Computed values

* ZrSi2O6 (C222), -3% biaxial strain in the (100) plane: DFT (LDA) effective mass of electrons 0.57 m_e
* BaSrTi2O6 (Pm), +2.4% equibiaxial strain in (001), other strain components zero: DFT (r2SCAN) effective mass of electrons 1.00 m_e
* InBN2 (P3m1): revPBE effective mass of electrons 0.15 m_e
* ordered CuCl0.8Br0.2 (I4/mmm): DFT (r2SCAN) effective mass of electrons 0.27 m_e
* In2AlN3 (Immm): optB88-vdW effective mass of electrons 0.14 m_e
* PbHgSe2 (P3m1): DFT (PBEsol) effective mass of electrons 0.16 m_e
* Mo4SSe7 (Pm), -1.2% uniaxial strain along [100]: GFN1-xTB (tight binding) (remark: doubtful: it relaxed to a cell whose proportions differ from the given one's by over 8%) effective mass of electrons 1.04 m_e
* Bi2GaInS6 (P-6m2), uniaxial strain ∥ [0001]: +3%, transverse dimensions constant: DFT (PBEsol) effective mass of electrons 0.42 m_e